Calculated properties

C (space group I4₁/amd), substitutional gallium (Ga_C), under -1% of biaxial strain in the (001) plane, 1 in 32 by PET-OMat-S (machine-learned potential) → substitution energy E_sub 8.48 eV
Ta₃HfC₄ (space group Pm-3m), phosphorus on the carbon site (P_C) (next to 2 Hf and 4 Ta), 1 in 16 by PW91 (remark: doubtful: it includes the strain energy of another functional's geometry) → substitution energy E_sub 1.78 eV
TaAu₃S₂Te₂ (space group Cmm2), molybdenum on the tantalum site (Mo_Ta), under -0.8% of biaxial strain in the (010) plane (on the ordered crystal's own axes), 1 in 4 by PET-MAD-S 1.6 (machine-learned potential) → substitution energy E_sub 1.97 eV
NbTa₂N₃ (space group P-6), oxygen on the nitrogen site (O_N), 1 in 18 by PBE → substitution energy E_sub -0.78 eV
HfTiS4 (space group Pc), Cl substituting for S (site 4 of 4), 1 in 16 by MACE-MPA-0 (machine-learned potential) → substitution energy E_sub -0.81 eV
ordered K₀.₅Na₀.₅Ta₀.₅Nb₀.₅O₃ (space group Pmmm), titanium on the niobium site (Ti_Nb), 1 in 4 by PBE (remark: doubtful: it includes the strain energy of another functional's geometry) → substitution energy E_sub 1.07 eV
HfTaN2 (space group P-6m2), P substituting for N, 1 in 18 by PBE (remark: doubtful: it includes the strain energy of another functional's geometry) → substitution energy E_sub 3.76 eV
ordered AlTe₀.₅Se₀.₅, mercury on the aluminum site (Hg_Al) (next to 1 Al and 3 Te) in a sheet, 1 in 18 by PET-OMat-S (machine-learned potential) → substitution energy E_sub 0.73 eV
wurtzite BAs, tin on the arsenic site (Sn_As), under -2% of biaxial strain in the (0001) plane, 1 in 18 by PBEsol (remark: doubtful: it includes the strain energy of another functional's geometry) → substitution energy E_sub 2.17 eV
CdHgS2 (space group P3m1), Se substituting for S (next to 1 Cd and 3 Hg), 1 in 18 by LDA (remark: doubtful: it includes the strain energy of another functional's geometry) → substitution energy E_sub 0.23 eV
Be3Te2S (space group Cc), B substituting for Be (site 3 of 3), 1 in 18 by LDA (remark: doubtful: it includes the strain energy of another functional's geometry) → substitution energy E_sub 3.12 eV
ordered Hf₀.₈Ti₀.₂N (space group I4/mmm), niobium on the hafnium site (Nb_Hf) (site 2 of 2), 1 in 20 by PBEsol (remark: doubtful) → substitution energy E_sub 1.32 eV